Compound  Space group  System  Theory  Remark  Surface energy [J/m2]
MgGeN<sub>2</sub>  I-42d  (110)-oriented surface, 8.3 Å thick  HSE06  -  1.91
BaSi2  P6/mmm  (10-11) surface, 14.5 Å film  HSE06  doubtful: it includes the strain energy of another functional's geometry  0.29
Y<sub>2</sub>Rh<sub>2</sub>Zn  C2/c  (010)-oriented surface, 5.3 Å thick  PBEsol  -  1.48
IrCu<sub>2</sub>  P-3m1  (0001)-oriented surface, 6.3 Å thick  r²SCAN-L  -  1.75
ScPdIn<sub>2</sub>  C2/m  (110)-oriented surface, 6.7 Å thick  r2SCAN  -  1.09
Sr<sub>2</sub>La<sub>4</sub>Sn<sub>3</sub>O<sub>2</sub>  I4/mmm  (101)-oriented surface, 9.7 Å thick  vdW-DF-C09  doubtful: it includes the strain energy of another functional's geometry  0.96
Fe<sub>3</sub>Co<sub>4</sub>  I4/mmm  (101)-oriented surface, 8.3 Å thick  PBEsol  -  3.00
PtPd<sub>3</sub>  P-6m2  (11-20)-oriented surface, 5.5 Å thick  optB88-vdW  doubtful: it includes the strain energy of another functional's geometry  2.00
SrMg<sub>2</sub>Ag<sub>2</sub>Sn<sub>2</sub>  R-3m  (10-10)-oriented surface, 4.1 Å thick  r²SCAN+D3(BJ)  doubtful: it includes the strain energy of another functional's geometry  0.99
Y<sub>3</sub>AlSe<sub>2</sub>  Immm  (001)-oriented surface, 6.3 Å thick  HSE06  doubtful: it includes the strain energy of another functional's geometry  1.07
Mn<sub>2</sub>Bi<sub>3</sub>  R-3c  (0001)-oriented surface, 8.7 Å thick  HSE06  doubtful: it includes the strain energy of another functional's geometry  0.70
LaCoBN  P4/nmm  (100)-oriented surface, 9.2 Å thick  r2SCAN  -  1.93
ordered Mg<sub>0.2</sub>Hg<sub>0.4</sub>Zn<sub>0.4</sub>Te  I-4m2  (100)-oriented surface, 8.9 Å thick  HSE06  -  0.21
YScPd2  P4/mmm  (110) surface, 9.5 Å film  HSE06  doubtful: it includes the strain energy of another functional's geometry  1.07
CdHg<sub>2</sub>S<sub>3</sub>  Imm2  (010)-oriented surface, 12.4 Å thick  PET-OMat-S (machine-learned potential)  -  0.18
MnFe<sub>3</sub>PtNi<sub>3</sub>  P4mm  (110)-oriented surface, 7.3 Å thick  HSE06  doubtful: it includes the strain energy of another functional's geometry  1.92
Mn<sub>2</sub>IrN  P-6m2  (11-20)-oriented surface, 4.0 Å thick  MACE-MPA-0 (machine-learned potential)  -  2.36
YAgCuIn  F-43m  (110) surface, 7.1 Å film  WC  doubtful: it includes the strain energy of another functional's geometry  1.41
Fe<sub>2</sub>Co<sub>3</sub>Pt<sub>4</sub>  C2/m  (001)-oriented surface, 7.5 Å thick  EAM (force field)  -  2.63
TaNiAl<sub>2</sub>  P4/mmm  (110)-oriented surface, 10.0 Å thick  PBEsol  -  2.08
Mg2SiO4  Fddd  (001) surface, 8.1 Å film  r2SCAN  -  1.28
TaCu<sub>5</sub>  P4/mmm  (101)-oriented surface, 10.5 Å thick  ADP (force field)  -  1.85
Mg<sub>3</sub>Pd<sub>3</sub>Ga<sub>2</sub>  Cmcm  (010)-oriented surface, 9.9 Å thick  HSE06  doubtful: it includes the strain energy of another functional's geometry  0.96
ordered In<sub>0.25</sub>Al<sub>0.75</sub>As<sub>0.75</sub>Sb<sub>0.25</sub>  R3m  (11-20)-oriented surface, 8.4 Å thick  r2SCAN  -  0.64